Calculated properties

Formula, Symmetry, System, Theory, Remark, Result
elementary step CHCHCCHCH2CHC* + O* → CCHCH2CHCCHC* + OH* on Pt(111), -, -, RPBE//rev-vdW-DF2, -, E_a relative to separately adsorbed reactants 1.61 eV
clean CoSi2(111) with the surface stacking sequence Si/Co/Si, -, "I atom (in I2Si; bonded to Si) of reacted SiI4 (split into I2Si (on Co and Si) and 2 × I (on Co and Si)), adsorption density 0.91 nm⁻²", PBEsol ΔSCF on r2SCAN+rVV10 geometries, "its lab check passed, but had no case like this; other products may be lower", "I 3d5/2 core-level binding energy (CLBE, Fermi-level reference, aligned to one measured peak) 619.77 eV"
MoO2F2* → MoOF2* + O* on Mo(110) precovered with 10.7 NH/nm², -, A = 1.12 nm², harmonic transition-state theory on r2SCAN+rVV10//rev-vdW-DF2, "the same calculation in rev-vdW-DF2 missed its lab check on clean surfaces' barriers; the barrier may be too high, as the path starts above the reactants' lowest state; the saddle has no imaginary mode on a rigid slab; the layer rearranges into a higher form than its reference, and a lower one may exist; the saddle is mainly another motion than the bond's breaking; may be too fast, as any rise to the separated fragments isn't counted", decadic logarithm of the reactive sticking coefficient at 300 °C in the absence of blocking by the layer 0.0
reaction Ru(dmpd)2* → Ru(CH3C(CH)CHC(CH2)CH3)(dmpd)* + H* on Ru(10-15) precovered with 5.9 O per nm², -, "1.69 nm² cell, dmpd: 2,4-dimethylpentadienyl", harmonic transition-state theory on rev-vdW-DF2, "this method missed its lab check on clean surfaces' barriers; the layer rearranges into a higher form than its reference, and a lower one may exist; the search may have missed a lower arrangement of the layer; may be too fast, as any rise to the separated fragments isn't counted", base-10 logarithm of the forward reaction rate constant in s⁻¹ at 200 °C 9.7; base-10 logarithm of the forward reaction rate constant in s⁻¹ at 300 °C 10.3; base-10 logarithm of the forward reaction rate constant in s⁻¹ at 400 °C 10.7; decadic logarithm of the reactive sticking coefficient at 300 °C in the absence of blocking by the layer 0.0
clean amorphous Al2O3 surface, -, "Cl atom (bonded to Zr; 3.9 Å above the adsorbate-free surface's top heavy atom) of intact adsorbed ZrCl4, adsorption density 0.90 nm⁻²", PBEsol ΔSCF on r2SCAN+rVV10 geometries, "its lab check passed, but had no case like this; one small patch, and a learned potential made the glass; at best metastable, as a reacted form is lower", binding energy E_b of the chlorine 2p3/2 level with respect to the vacuum level of the surface without adsorbates (calibrated to one measured line) 204.14 eV
the gas-phase dissociation NbF4(OtBu)⁻ → NbF4 + OtBu⁻, -, -, ωB97M-V//ωB97X-D3(BJ), not checked against measurements, fragmentation energy at 0 K 3.76 eV
HfZrO4, Pc, "La on Zr's site next to Ta on Hf's site, polar orthorhombic phase, Hf and Zr in alternate (001) planes, charge +1, spin 1/2, about C1 symmetry, nucleus: Hf with 7 O at 2.01 to 2.33 Å, 2.08 Å from the atom with the most spin", r2SCAN on HSE06 geometries, "a lower, rearranged state exists", atomic spin population (Voronoi partitioning) -0.010 electrons
gas-phase ligand-exchange reaction WOF4 + SiCl(CH3)3 → WOClF3 + SiF(CH3)3, -, -, r2SCAN-D4//ωB97X-D3(BJ), not checked against measurements, "enthalpy of activation at 298 K (singlet pathway, from separated reactants) 57.1 kJ/mol"
Al(N(CH3)2)3(ads) on Ni2Al3(10-11) (Al termination), -, -, optB88-vdW//rev-vdW-DF2, the same calculation in rev-vdW-DF2 missed its lab check on binding energies, "G_ads (harmonic), 10 Pa, 200 °C -1.76 eV; G_ads (harmonic), 10 Pa, 300 °C -1.45 eV; G_ads (harmonic), 10 Pa, 400 °C -1.15 eV"
F_i in a-In-Ga-Zn-O (In:Ga:Zn = 1:1:2), -, -, HSE, a learned potential made the glass; not checked against measurements; a lower hop is often missed; one hop doesn't show how mobile it is, "spread (standard deviation) across sites of the lowest one-hop diffusion barrier of F, charge -1 0.34 eV"
4H-SiC(0001):H (one H on every first-layer Si), -, "reacted F2 (split into F (on Si) and HF (with H from the slab, with no bond to the surface)), adsorption density 1.02 nm⁻²", r2SCAN on r2SCAN+rVV10 geometries, other products may be lower, vacuum level with the adsorbate relative to that of the adsorbate-free surface 0.73 eV
h-BN, P6_3/mmc, "pair made of a B antisite on the N site and substitutional Mg on the B site, at the measured lattice, charge 0, spin 1/2, about C1 symmetry, nucleus: N with 3 B at 1.41 to 1.46 Å, 2.67 Å from the atom with the most spin", r2SCAN on HSE06 geometries, -, ¹⁴N quadrupole coupling constant e²qQ/h 0.60 MHz; atomic spin population (Voronoi partitioning) 0.031 electrons
gas-phase formation of WF2I4 and HF from WF3I3 and HI by protonolysis, -, -, CCSD(T)//ωB97X-D3(BJ), the same calculation in ωB97M-V missed its lab check on transition metals' reaction enthalpies, ΔH of reaction at 298 K 11.7 kJ/mol
"IrH(PF3)4(ads) → IrH(PF3)3(ads) + PF3(ads) on O-covered Ir(111), initial O coverage 5.0 atoms nm⁻²", -, A = 1.61 nm², harmonic transition-state theory on rev-vdW-DF2, "this method missed its lab check on clean surfaces' barriers; the saddle is mainly another motion than the bond's breaking; may be too fast, as any rise to the separated fragments isn't counted", base-10 logarithm of the forward reaction rate constant in s⁻¹ at 200 °C 2.1; base-10 logarithm of the forward reaction rate constant in s⁻¹ at 300 °C 3.7; base-10 logarithm of the forward reaction rate constant in s⁻¹ at 400 °C 4.8
amorphous In-Ga-Zn oxide (In:Ga:Zn = 3:2:1), -, "Ga atom (bonded to 4 O; to 5 O without the defect; 3.34 Å from the defect) at an O vacancy (charge 0; the missing O was bonded to 1 In, 1 Ga and 1 Zn; nearest metals Zn at 2.1 Å, In at 2.3 Å, Ga at 2.5 Å, Ga at 2.6 Å and Zn at 3.2 Å)", r²SCAN, not checked against measurements; a learned potential made the glass; with the core hole its sign may differ, initial-state Ga 1s core-level shift (CLS) from the mean Ga binding energy in the defect-free film -0.11 eV; initial-state ΔBE(Ga 1s) vs. the same atom without the defect -0.13 eV
ZrB2, P6/mmm, "Au migration by the vacancy mechanism, on Zr's site, paired with a vacancy of Zr, rich limits set by the pure elements or spontaneous vacancies, ignoring other compounds", RPBE on r2SCAN geometries, the same calculation in r2SCAN missed its lab check; may not be converged with the cell's size; diffusion in real samples may be far faster, "activation energy of diffusion with equilibrium vacancies, Zr-rich 9.08 eV; activation energy of diffusion with equilibrium vacancies, B-rich 6.09 eV"